Calculated properties

| compound | space group | case | functional | result |
|---|---|---|---|---|
| In2Ga3N3As2(010) slab | Cm | slab thickness = 7.2 Å | HISS | calculated energy band gap 1.90 eV |
| RuRh3(110) slab | P4/mmm | slab thickness = 7.5 Å | r2SCAN | ⟨dNN⟩ 2.581 angstrom; geometric slab thickness excluding atomic radii 5.603 angstrom; closest atom–atom distance 2.527 angstrom |